Computed values

InGaAl5P7 (space group R3m, rhombohedral); GFN1-xTB (tight binding); V/N 22 A^3/atom
Au2CdSiS4 (space group I-42m, tetragonal); PET-MAD-S 1.6 (machine-learned potential); formation energy from the elements -0.4 eV per atom